Simulation summary

Calculations on an O atom (neighbours Ga at 1.87 Å (which has 4 O), In at 2.09 Å (5 O), In at 2.21 Å (5 O), In at 2.54 Å (4 O); 2.4 Å from the defect) at an O vacancy (charge 0; the missing O was bonded to 2 In and 1 Ga; nearest metals Ga at 1.9 Å, In at 1.9 Å, In at 2.4 Å, Zn at 3.3 Å and Zn at 3.4 Å) in low-density a-InGaZnO4 model with ρ = 4.75 g·cm⁻³ with r2SCAN (remark: such values missed their lab check; a learned potential made the glass; the structure isn't a minimum in HSE06) yield an electric quadrupole coupling constant C_Q of the O-17 nucleus of 3.66 MHz and an EFG asymmetry parameter η of 0.30.